Computed values

- Ga(OH)2(H2O)-NH2 in an aqueous medium, prior to attack on the bond marked by the dash: ωB97M-V/SMD//B3LYP-D4 WBI(Ga–N_leaving) 0.44, partial charge on the central Ga from IAO population analysis 1.38 e, leaving-nitrogen IAO charge -0.79 e, E_HOMO -10.715 eV, lowest virtual orbital energy εL (possibly a diffuse state) 0.479 eV